Simulation summary

At the r2SCAN+rVV10 level, Li4In4Sn (No. 139) shows a transport spin polarization (negative if minority spins dominate) of 0.00 %, an rms electron velocity at the Fermi level of 9.70 10⁵ m/s, a minimum plasma frequency over all directions of 5.83 eV, a ρ × λ of 14.1 10⁻¹⁶ Ω m², a resistivity times electron mean free path along the axis where the product is smallest of 11.4 10⁻¹⁶ Ω m² and a ρλ along the worst axis of 15.9 10⁻¹⁶ Ω m².
At the r2SCAN level, the (10-14) surface of Ta5W2 (R-3m) shows a WF of 4.09 eV.